* beta-K2Te2 (space group P63/mmc): r2SCAN+rVV10 maximum phonon wavenumber 176 cm⁻¹, average phonon frequency 91 cm⁻¹, first-moment Debye temperature 174 K, largest gap in the vibrational density of states (VDOS) 24 cm⁻¹, ZPVE 16.9 meV/atom, specific heat at constant volume at 298 K 0.293 J/(g K)